Formula & Case & Theory & Average nearest-neighbor distance ⟨dNN⟩ [Å] & Thickness excluding van der Waals radii [Å] & Distance from a substituted site to the nearest host atom in the film [Å] \\
\hline
YPdNiIn & (110) film, about 9 Å thick, with Tl for the outermost In & DFT (PBEsol) & 2.692 & 7.331 & 2.743 \\